Computed values

rutile SnO2 [P4_2/mnm, No. 136], substitutional Si impurity at the Sn site (SiSn), charge +1, spin 1/2, about C2v symmetry, nucleus: Si with 5 O at 1.74 to 1.82 Å, part of the defect, 2.13 Å from the atom with the most spin by PBEsol on HSE06 geometries => local spin population from Voronoi analysis -0.008 electrons
HfZrO4 [P-1, No. 2], substitutional Ga impurity at the Hf site (GaHf), alloy with ordered site occupancies by DD-RSH-CAM (remark: this charge state isn't settled) => Ga–O nearest-neighbour bond length for charge -3 2.08 angstrom, displacement of Ga from the lattice site in charge state -3 0.18 angstrom
OH-terminated amorphous SiO2 (4.1 OH nm⁻²), reaction O-H* + Hf(OiPr)4 → O-Hf(OiPr)3* + iPrOH (Hf(OiPr)4 = tetraisopropoxohafnium) at a full inhibitor layer of (dimethylamino)trimethylsilane (bound by SiMe3(NMe2) + H* → SiC3H9* + C2H7N; 2.8 per nm²), 1.45 nm² supercell, gas pressure 10 Pa by transition-state theory on r2SCAN+rVV10 (remark: not checked against measurements; one patch of a glass that a learned potential made; the slab has a lower form; with estimated vibrations) => activation energy of the reaction from the adsorbed state, from the local Arrhenius slope at 250 °C 1.09 eV, log10(A / s⁻¹) for the reaction from the adsorbed state at 250 °C 9.6, lg(k/s⁻¹) for the reaction starting from the adsorbed state, 250 °C -0.9, log10(k_−1/s⁻¹) for the reverse step at 250 °C 10.1, log10 of the reaction probability at 250 °C -13.9
hydrogen-passivated Si(100)-2×1 surface with one H bonded to each dimer Si atom, reaction Si-H* + SiH4 → Si-SiH3* + H2 (ligand exchange on a hydrogen-ended surface), 1.18 nm² surface cell by r2SCAN+rVV10 => zero-point energy correction to the activation barrier from the adsorbed state -0.06 eV, ZPE correction to the TS energy (relative to separated reactants) -0.02 eV, zero-point correction to the adsorption energy of the unreacted molecule 0.04 eV, zero-point energy correction to the reaction energy (separated reactants to separated products) -0.11 eV
gaseous CH2FCHF2, name: 1,1,2-trifluoroethane by ωB97M-V without VV10//ωB97X-D3(BJ) => net dipole moment 1.55 D, orientationally averaged static electronic polarizability 4.51 Å3
perovskite SrTiO3 with 2 Gd substituting for Sr and 1 Sr vacancy per 8 formula units, lowest-energy ordering found, stress-free Pmm2 structure by r2SCAN+rVV10 (remark: not checked against measurements) => effective number of nearest neighbors around Gd 8, maximum atomic displacement of Gd relative to its ideal position 0.70 angstrom, average Ti–ligand bond length 1.928 angstrom, d_min of Ti bonds 1.825 angstrom, effective number of nearest neighbors around Ti 5.3, maximum atomic displacement of Ti relative to its ideal position 0.22 angstrom
adsorbed SF6 on clean anatase-TiO2(101), coverage 0.86 × 10¹⁴ cm⁻², molecular state by RPBE-D3//r2SCAN+rVV10 (remark: not checked against measurements) => Ead (negative values indicate attraction to the surface) -0.20 eV
surface decomposition of SiCl2F* to SiCl2* + F* on the Si termination of TaSi2(10-12) by rev-vdW-DF2 (remark: not checked against measurements) => reaction energy relative to isolated adsorbed species, without coadsorbate interactions 0.26 eV